First-principles data

* half-Heusler LiMgBi: LDA lowest q = 0 optical phonon frequency ν$_{opt}$ (minus sign if imaginary) 206.8 cm-1
* IrAl$_{5}$Cu (#187): GGA-PBE near-Fermi-level density of states (DOS, window half-width ≈ 0.4 eV) 0.405 states/eV per atom